TlSbP₂Se₆ (P2₁), As_Se defect, site 2a at 0.15 0.41 0.52, in the growth that favours it most; r2SCAN+rVV10 with HSE06 band edges; formation energy at the VBM for charge state -1 1.26 eV